Computed values

rev-vdW-DF2 run on Si(001)-(2×1):H surface, band of the scissor of SiH2 bonded to two Si (one mode per cell) at the reacting site before the step H* + H* → H2(g) (with both atoms from the first of two neighbouring top atoms that aren't dimerised (SiH-H and GeH-H); each site atom also has an outer H), supercell cross-section 2.4 nm² finished: harmonic frequency = 881 cm^-1
GGA-PBEsol run on amorphous SiO2 with 4.1 OH/nm², band of the symmetric Si-Cl stretch of Cl bonded to Si (one mode per cell) at the reacting site after the step O-H* + Si2Cl6 → O-Si(SiCl3)Cl2* + HCl (SiCl3 = trichlorosilyl), supercell cross-section 1.5 nm² (remark: such values missed their lab check in r2SCAN+rVV10; one small patch, and a learned potential made the glass; the product may have lower forms; less sure, as it couples to atoms that were held) finished: harmonic frequency = 468 cm^-1